DFT results

According to transition-state theory on ωB97M-V//r2SCAN+rVV10, the etch step CF4(g) → CF3 (on 1 O) + F (on 1 Ti) (CF4 breaking its C-F bond) on bare TiO2 anatase (101) (cell area 1.16 nm²) (remark: not checked against measurements) has a log10 r (r in s⁻¹ per free site) from the gas phase at 1 Torr, 25 °C of -37.9, a log10 r (r in s⁻¹ per free site) from the gas phase at 1 Torr, 250 °C of -20.6, a log10 r (r in s⁻¹ per free site) from the gas phase at 1 Torr, 600 °C of -11.2, a base-10 logarithm of the forward rate constant in s⁻¹ at 25 °C, with the adsorbed state as the initial state of -32.0, a base-10 logarithm of the forward rate constant in s⁻¹ at 250 °C, with the adsorbed state as the initial state of -13.0 and a base-10 logarithm of the forward rate constant in s⁻¹ at 600 °C, with the adsorbed state as the initial state of -2.8. According to HSE06 ΔSCF on r2SCAN+rVV10 geometries, a Br atom (bonded to Al; accepting an H bond from O; one of 2 alike) of intact adsorbed AlBr3 on α-cristobalite SiO2(101) slab with single (Q3) silanols at a coverage of 4.9 nm⁻² (coverage 0.61 × 10¹⁴ cm⁻²) (remark: not checked against measurements) has a Br 3d5/2 core-level shift with respect to Al-bound Br in gaseous AlBr3 of -1.25 eV. According to transition-state theory on ωB97M(2)//PBE0-D3(BJ), the gas-phase reaction SiH3(CH2Ph) → SiH2 + toluene (remark: not checked against measurements) has a log10(k∞/s⁻¹) at 200 °C of -18.9, a log10(k∞/s⁻¹) at 300 °C of -13.2 and a log10(k∞/s⁻¹) at 400 °C of -9.2. At the DFT (PBEsol) level, interstitial N at the 1/2⟨111⟩ 71° mixed dislocation in Mo (space group Im-3m) (Burgers vector 1/2⟨111⟩, line along ⟨111⟩, glide plane (110), one defect per 8.1 Å of line) shows a nearest-neighbor distance of N at the dislocation core of 2.03 angstrom, a q_Löwdin(N) at the dislocation core of -0.64 e, a distance of the lowest-energy site from the dislocation core centre of 2.6 angstrom and a percentage excess in Voronoi volume at its preferred site in the pristine core of 9.2 %. According to DFT-LDA, wurtzite GaN doped with 16.7% Sc on the cation sites, with the dopants aligned in continuous columns along the c axis (stress: 0, cell: Ga40Sc8N48, polarization reversal path: lowest found without constraints, formula units switched: 48) (remark: not checked against measurements) has a switching barrier E_b of 100.2 meV per formula unit. According to transition-state theory on rev-vdW-DF2//r2SCAN+rVV10, the reaction Si-H* + Hf(MeCp)2Me2 → Si-Hf(MeCp)2Me* + CH4 (Hf(MeCp)2Me2 = dimethylbis(methylcyclopentadienyl)hafnium) on Si(100)-(2×1) with two H per dimer, one on each dimer atom (surface cell area 1.18 nm², p = 10 Pa) (remark: this method missed its lab check on sticking probabilities; crowded by its periodic images) has an Arrhenius activation energy of the reaction from the adsorbed state at 250 °C of 0.97 eV and a log10 of the first-order rate constant for reaction of the adsorbed species, in s⁻¹, at 250 °C of 2.4. According to r2SCAN+rVV10//rev-vdW-DF2, CCHC(C)CO adsorbed on Ru(10-11) (remark: the same calculation in rev-vdW-DF2 missed its lab check) has an E_form (ref. CH4(g), H2O(g), H2(g)) of 6.01 eV. According to r2SCAN+rVV10, the reaction O-Hf(NMe2)3* + O3 → O-Hf(NMe2)2(NMeCH2-OOOH)* (oxidant's insertion; following O-H* + Hf(NMe2)4 → O-Hf(NMe2)3* + HNMe2; the grafted Hf is bonded to two O of the surface) on hydroxylated m-HfO2(-111) with 2.3 terminal and 2.3 bridging OH groups per nm² (surface supercell of 1.31 nm²) (remark: not checked against measurements; an electron probably moves on adsorption; its electronic state is in doubt; the surface has already gained unpaired spins) has an adsorption energy prior to reaction, negative for binding of -1.76 eV. According to DD-PBE0, a peroxo species hosting self-trapped holes (charge state +2) in amorphous In-Ga-Zn-O (cation composition 4:2:3) (located within a few Å of an O atom contributing to the VBM, whose bonds were originally 1.93 and 2.02 Å to Zn and 2.06 Å to In) (remark: a learned potential made the glass; not checked against measurements, and a related check on crystals missed; a single hole may be bound too weakly; one site in one model) has an effective correlation energy U of -0.27 eV. At the LC-ωPBE-D3(BJ)/SMD//B3LYP-D4 level, the wet-etch step in which HF(aq) with HCl(aq) cleaves the Si-Si bond of Si(OH)3-SiH3 (cluster model of Si) (associative mechanism, 3 additional explicit waters, preformed etchant complex at 1 mol/L) (remark: this method missed its lab check) shows an overall free-energy barrier ΔG‡ (25 °C, largest climb from the reactants or any earlier minimum) of 114.6 kJ mol⁻¹ and a log10 of the Eyring rate constant per bond (s⁻¹) at 25 °C and 1 M preassociated etchant of -7.3. According to r2SCAN meta-GGA, an O atom (neighbours Ga at 1.82 Å (which has 4 O), In at 2.13 Å (6 O), In at 2.31 Å (5 O); 2.36 Å from the defect) at an O vacancy (charge 0; the missing O was bonded to 2 Ga and 1 Zn; nearest metals Ga at 1.4 Å, Ga at 1.5 Å, Zn at 2.1 Å, Ga at 2.8 Å and Ga at 3.7 Å) in amorphous mixed oxide of indium, gallium and zinc in the atomic proportions 2:1:1 (remark: such values missed their lab check; a learned potential made the glass) has a ¹⁷O quadrupole coupling C_Q (eQV_zz/h) of -3.31 MHz and an asymmetry parameter η of the electric field gradient tensor of 0.38. According to r2SCAN on r2SCAN+rVV10 geometries, one CH4 molecule in non-crystalline SiC hydrogenated to 42 at.% H (cell formula Si40C44H60) (at the minimum-energy site of one simulation cell, centre 2.2 Å from the closest atom of the guest-free glass, closest contact H···H = 1.89 Å) (remark: not checked against measurements; the glass is a bond-switching model) has an E(host + dissolved gas) − E(host) − E(free gas) of 0.38 eV. According to LC-ωPBE-D3(BJ)/SMD//B3LYP-D4, Si–Si backbond rupture by F⁻ in an aqueous medium at a Si(100) site modeled as SiH(OH)-Si on an edge of a Si10 cage with H termination (with 3 extra explicit water molecules and 1 M etchant, via an associative route) (remark: this method missed its lab check; no saddle was found, so a constrained structure stands in for it) has a ΔG_TS2 (Si-Si breaking, T = 25 °C, relative to the free reactants) of 68.9 kJ mol⁻¹. At the scalar-relativistic Hartree-Fock level, a pair of neutral Ga and Br atoms in vacuum (lowest-energy state found, zero impact parameter, as a function of c.m. collision energy) (remark: not checked against measurements) shows a r_min at 1000 eV of 0.596 angstrom and a r_min at 3000 eV of 0.4143 angstrom. According to rev-vdW-DF2, H adatom on Co/Si-terminated CoSi2(110) has a closest H(ads)–Co(surf) contact of 1.64 angstrom and a closest H(ads)–Si(surf) contact of 1.67 angstrom. At the r2SCAN meta-GGA level, an In atom (bonded to 5 O; to 6 O without the defect; 3.59 Å from the defect) at interstitial H (charge +1; as a hydroxyl; nearest metals In at 2.6 Å, In at 2.6 Å, Zn at 2.7 Å, Zn at 2.8 Å and Zn at 3.0 Å) in amorphous InZnO_x (In/Zn = 2/1) (remark: such values missed their lab check, which had only other elements; a learned potential made the glass; includes a lasting rearrangement of the glass) shows a ¹¹⁵In nuclear quadrupole coupling constant (C_Q) of -234 MHz and an asymmetry parameter η of the electric field gradient tensor of 0.43. At the scalar-relativistic r2SCAN level, a pair of neutral Os and Au atoms in vacuum (lowest-energy state found, zero impact parameter, as a function of c.m. collision energy) (remark: not checked against measurements; lacks spin-orbit coupling, which matters here) shows a r_min at 1 eV of 1.970 angstrom, a r_min at 3 eV of 1.887 angstrom, a r_min at 10 eV of 1.720 angstrom, a r_min at 30 eV of 1.510 angstrom and a r_min at 100 eV of 1.249 angstrom. According to r2SCAN+rVV10 on rescaled rev-vdW-DF2 geometries, Ge in place of one Ta atom 1.3 Å below the Al-terminated Al3Ta(110) surface (Ge relaxes off the site) (remark: the same calculation in rev-vdW-DF2 missed its lab check on pure metals) has an energy to replace one tantalum atom with germanium using the elemental solids as reservoirs of 2.28 eV and a segregation energy relative to the equivalent site 4.0 Å below the surface (negative if this site is favored) of -0.47 eV. At the ωB97X-D3(BJ) level, gaseous InMe(NH3) (name: ammine(methyl)indium) shows a net Hirshfeld charge on the In atom of 0.16 e, a Hirshfeld charge on the CH₃ ligand of -0.32 e and a net charge on the ammine ligand from Hirshfeld population analysis of 0.16 e. According to ωB97M-V/SMD//B3LYP-D4, the reaction of the silicon oxynitride model cluster Si(OSiH3)(NH2)2-NHSiH3 with aqueous HF2⁻ to break the Si–N bond (with 3 extra explicit water molecules and 1 M etchant, via an associative route) (remark: this method missed its lab check) has a ΔG_RC relative to isolated reactants (T = 25 °C) of 31.0 kJ mol⁻¹, an activation free energy from the separated reactants to the first transition state (Si–F bond formation) at 25 °C of 42.5 kJ mol⁻¹, a G_rel of the 1st intermediate (adduct, T = 25 °C, referenced to separated reactants) of -35.0 kJ mol⁻¹, a Gibbs free energy of the second intermediate (adduct) relative to the separated reactants at 25 °C of 51.9 kJ mol⁻¹, a free energy of adduct intermediate IM3 with respect to the isolated reactants at 25 °C of 7.6 kJ mol⁻¹ and a ΔG‡ of TS4 (Si–N bond scission) measured from the separated reactants at 25 °C of 25.6 kJ mol⁻¹. According to optB88-vdW//rev-vdW-DF2, the dissociation of Mo(NH2)I3* into MoI3* and NH2* on Mo/N-terminated β-Mo2N(001) (remark: the same calculation in rev-vdW-DF2 missed its lab check; the program warned about an electronic state; close to its periodic image, so may depend on the cell's size; further bonds break past the saddle) has a forward activation barrier from the adsorbed reactant of 1.16 eV. At the HSE06 ΔSCF on r2SCAN+rVV10 geometries level, a surface O atom (bonded to 3 Al; level with the surface's top heavy atom; one of 10 alike) of bare, unpassivated (1-102) surface of the α polymorph of Al2O3 shows a binding energy E_b of the oxygen 1s level with respect to the vacuum level on a scale anchored to one measured peak of 535.18 eV and an O 1s binding energy shift relative to the substrate peak of -0.72 eV. At the DFT (PBEsol) level, O interstitial at the coincidence-site-lattice interface between tetragonal MoSi2(110) and N-terminated TiN(111) (A = 0.71 nm² per solute, coincidence lattice of 4:9 surface meshes, azimuthal rotation 0.1°, TiN strained by 0.9% and 0.6%) (remark: not checked against measurements; an idealized interface, with no sites tried inside the TiN) shows a most negative segregation energy from an interstitial site in bulk MoSi2 (negative if segregation is favoured) of -3.44 eV. At the r2SCAN meta-GGA level, Ar trapped at a vacancy in Cu (space group Fm-3m) (Ar next to 12 Cu) (remark: rough, from a coarse k-mesh) shows a defect relaxation volume of 15.2 Å^3.